According to GGA-PBEsol, the band of the Si-O stretch of OH bonded to Si (mixed with the motion of the slab's own bonds; one mode per cell) at the reacting site before the step O-HfCl3* + H2Se → O-HfCl2(SeH)* + HCl (earlier: HfCl4 binds at O-H and loses Cl as HCl) on alpha-cristobalite SiO₂ (101) surface carrying 4.9 × 10¹⁴ single silanols/cm² (supercell cross-section 1.6 nm²) (remark: not checked against measurements; rough, from few k-points) has an infrared intensity per cell, sum of the two in-plane polarizations of 37 km/mol.
According to rev-vdW-DF2, the band of the rock of NH2 bonded to Si (3 modes per cell) at the reacting site after the step N-H* + SiMe3(NMe2) → N-SiMe2(NMe2)* + CH4 on β-Si₃N₄(0001) with 6.0 NH₂/nm² and 6.0 NH/nm² (supercell cross-section 1.5 nm²) (remark: not checked against measurements; the product may have lower forms) has a per-cell infrared absorption intensity for light polarized normal to the surface of 16 km/mol.
According to r2SCAN+rVV10, the band of the umbrella of SiH3 bonded to Si (one mode per cell) at the reacting site after the step Si2H6(g) → Si2H5* + H* (at two neighbouring top atoms (bare Si and bare Si)) on otherwise H-terminated Si(111) (supercell cross-section 1.2 nm²) (remark: not checked against measurements; the product may have lower forms) has a per-cell infrared absorption intensity for light polarized normal to the surface of 41 km/mol.
According to rev-vdW-DF2, the band of the rock of CH3 bonded to Si (the 3rd highest in wavenumber of 3 such; one mode per cell) at the reacting site after the step N-H* + SiMe3(NMe2) → N-SiMe3* + HNMe2 on amine-functionalized monoclinic HfO₂(001) (3.8 bridging NH₂ per nm², 3.8 bridging OH per nm²) (supercell cross-section 1.1 nm²) (remark: not checked against measurements; the product may have lower forms) has a per-cell infrared absorption intensity for light polarized normal to the surface of 0.0 km/mol.
At the r2SCAN+rVV10 level, the band of the bend of CH bonded to two C and Rh (mixed with the C-C stretch of CH bonded to two C and Rh; the 4th highest in wavenumber of 6 such; 2 modes per cell) at the reacting site before the step C5H5* + H* → CpH (earlier: CpH dissociates at a bond to H) on adsorbate-free Rh(111) (supercell cross-section 1.0 nm²) (remark: not checked against measurements) shows a per-cell infrared absorption intensity for light polarized normal to the surface of 0.1 km/mol.
At the GGA-PBEsol level, the band of the O-H stretch of hydrogen-bonded OH bonded to Ga and In (one mode per cell) at the reacting site after the step O-H* + O-AlCl2* → (O)2AlCl* + HCl (earlier: AlCl3 monomer binds at O-H and loses Cl as HCl) on a-InGaZnO₄ terminated by OH at an areal density of 6.9 nm⁻² (supercell cross-section 1.2 nm²) (remark: not checked against measurements; one small patch, and a learned potential made the glass; other bonds also changed, which the equation doesn't show; the product may have lower forms) shows a per-cell infrared absorption intensity for light polarized normal to the surface of 35 km/mol.